Simulation summary

Formula & Space group & System & Theory & Surface energy [J/m2] \\
\hline
Mn2CoNi (100) & I-4m2 & thickness t = 5.2 Å & PET-OMat-S (machine-learned potential) & 2.45 \\